Computed values

Within r2SCAN+rVV10, a top Al atom (originally bonded to 3 F and 3 O) carrying 3 HCOO (the surface has 3 F fewer) on fluorinated α-Al2O3(0001), with 10.2 F per nm² (in a rebuilt form of the surface, 1.37 nm² cell) (remark: the surface has many rebuilt forms, and lower ones may exist) is found to have an outward relaxation of the Al atom of 0.07 Å.